Simulation summary

clean Ru(0001), reaction OMe* → H2C=O* + H* (ligand's decomposition on a metal; following MeOH → OMe* + H), surface supercell of 1.01 nm²
functional: rev-vdW-DF2//r2SCAN+rVV10
remark: not checked against measurements
reaction energy (ΔE_rxn): 0.00 eV